{"compound": "Be4LiNi", "space_group": "F-43m, #216", "method": "isotropic Eliashberg theory in PBEsol", "isotropic Migdal–Eliashberg critical temperature [K]": 2.7}
{"compound": "C3Nb2Zr", "space_group": "P-3m1, #164", "method": "isotropic Eliashberg theory in r2SCAN", "isotropic Migdal–Eliashberg critical temperature [K]": 8.4}
{"compound": "Dy4PdGa12", "space_group": "Im-3m", "method": "isotropic Eliashberg theory in r2SCAN", "isotropic Migdal–Eliashberg critical temperature [K]": 0.0}
{"compound": "rock-salt lanthanum monoxide", "space_group": "Fm-3m, #225", "method": "isotropic Eliashberg theory in r2SCAN", "isotropic Migdal–Eliashberg critical temperature [K]": 12.5}